{"compound": "WN", "space_group": "Pm-3m", "system": "V on W's site, rich limits set by the pure elements or spontaneous vacancies, ignoring other compounds", "method": "DFT (r2SCAN)", "remark": "not checked against measurements", "V impurity formation energy in the W-rich limit, referenced to bulk V [eV]": -0.71, "V impurity formation energy in the N-rich limit, referenced to bulk V [eV]": -1.67}
{"compound": "additional ruthenium atom in the amorphous La2Hf2O7 matrix", "system": "defect charge +2, E_F at mid-gap, mean over cells (lowest-energy site in each)", "method": "HSE06 on r²SCAN geometries", "remark": "not checked against measurements; a learned potential made the glass; the glass settled further in some cells", "E_sol (ref. free Ru atom) [eV]": -3.28}
{"compound": "tungsten semicarbide", "space_group": "No. 162", "system": "Au incorporated on the W sublattice, rich limits from the elemental reference phases or the onset of spontaneous vacancy formation, neglecting secondary compound phases", "method": "DFT (r2SCAN)", "remark": "not checked against measurements", "Au impurity formation energy in the W-rich limit, referenced to bulk Au [eV]": 2.64, "Au impurity formation energy in the C-rich limit, referenced to bulk Au [eV]": 2.60}
{"compound": "an extra Mo atom in amorphous As2Se3", "system": "charge +4, Fermi level at mid-gap, mean over cells' lowest sites", "method": "DD-PBE0 on r²SCAN geometries", "remark": "not checked against measurements; a learned potential made the glass; the guest binds to a flaw of the glass in some cells", "E_sol (ref. free Mo atom) [eV]": -3.28}
{"compound": "zirconium mononitride", "space_group": "No. 225", "system": "Mg incorporated on the Zr sublattice, rich limits from the elemental reference phases or the onset of spontaneous vacancy formation, neglecting secondary compound phases", "method": "RPBE on r²SCAN geometries", "remark": "not checked against measurements", "Mg impurity formation energy in the Zr-rich limit, referenced to bulk Mg [eV]": 0.79, "Mg impurity formation energy in the N-rich limit, referenced to bulk Mg [eV]": -1.18}
{"compound": "tantalum disilicide", "space_group": "No. 180", "system": "In incorporated on the Ta sublattice, rich limits from the elemental reference phases or the onset of spontaneous vacancy formation, neglecting secondary compound phases", "method": "RPBE on r²SCAN geometries", "remark": "not checked against measurements", "In impurity formation energy in the Ta-rich limit, referenced to bulk In [eV]": 4.83, "In impurity formation energy in the Si-rich limit, referenced to bulk In [eV]": 3.50}
{"compound": "ScAl", "space_group": "No. 221", "system": "Ni incorporated on the Al sublattice", "method": "DFT (r2SCAN)", "remark": "not checked against measurements", "solution energy of Ni relative to bulk Ni and bulk Al [eV]": 0.20}
{"compound": "purple gold", "space_group": "No. 225", "system": "Ag incorporated on the Au sublattice, rich limits from the elemental reference phases or the onset of spontaneous vacancy formation, neglecting secondary compound phases", "method": "DFT (r2SCAN)", "remark": "not checked against measurements", "Ag impurity formation energy in the Au-rich limit, referenced to bulk Ag [eV]": 1.48, "Ag impurity formation energy in the Al-rich limit, referenced to bulk Ag [eV]": 0.03}
{"compound": "dinickel silicide", "space_group": "No. 62", "system": "S bound to the Si vacancy, S coordinated by 9 Ni, vacancy formation energy included, S from H2S releasing H2, removed Si referenced to elemental Si", "method": "DFT (r2SCAN)", "remark": "not checked against measurements", "solution energy without ZPE correction [eV]": 2.09, "E_sol (with ZPE) [eV]": 2.00}
{"compound": "IrAl", "space_group": "No. 221", "system": "Ge incorporated on the Ir sublattice", "method": "optB86b-vdW on r²SCAN geometries", "remark": "not checked against measurements", "solution energy of Ge relative to bulk Ge and bulk Ir [eV]": 3.16}
{"compound": "TiSi2", "space_group": "Cmcm", "system": "Nb on Si's site, the lowest of the inequivalent sites, rich limits set by the pure elements or spontaneous vacancies, ignoring other compounds", "method": "PBEsol on r²SCAN geometries", "remark": "not checked against measurements", "Nb impurity formation energy in the Ti-rich limit, referenced to bulk Nb [eV]": 0.22, "Nb impurity formation energy in the Si-rich limit, referenced to bulk Nb [eV]": 1.23}
{"compound": "hafnium mononitride", "space_group": "No. 225", "system": "Nb incorporated on the Hf sublattice, rich limits from the elemental reference phases or the onset of spontaneous vacancy formation, neglecting secondary compound phases", "method": "optB86b-vdW on r²SCAN geometries", "remark": "not checked against measurements", "Nb impurity formation energy in the Hf-rich limit, referenced to bulk Nb [eV]": 0.93, "Nb impurity formation energy in the N-rich limit, referenced to bulk Nb [eV]": -0.73}
{"compound": "titanium monosilicide", "space_group": "No. 62", "system": "Sb incorporated on the Si sublattice", "method": "DFT (r2SCAN)", "remark": "not checked against measurements", "solution energy of Sb relative to bulk Sb and bulk Si [eV]": 1.96}
{"compound": "nickel disilicide", "space_group": "No. 225", "system": "Na incorporated on the Ni sublattice", "method": "optB86b-vdW on r²SCAN geometries", "remark": "not checked against measurements", "solution energy of Na relative to bulk Na and bulk Ni [eV]": 5.65}
{"compound": "additional cobalt atom in the amorphous As2Se3 matrix", "system": "defect charge +3, E_F at mid-gap, mean over cells (lowest-energy site in each)", "method": "DD-PBE0 on r²SCAN geometries", "remark": "not checked against measurements; a learned potential made the glass; charge or spin leaves the guest in some cells; an electronic state is unsure; the guest binds to a flaw of the glass in some cells", "E_sol (ref. free Co atom) [eV]": -2.58}
{"compound": "niobium mononitride", "space_group": "No. 187", "system": "Pt incorporated on the N sublattice", "method": "DFT (r2SCAN)", "remark": "not checked against measurements", "dissolution energy of Pt with bulk Pt and N2 as reference states [eV]": 9.24}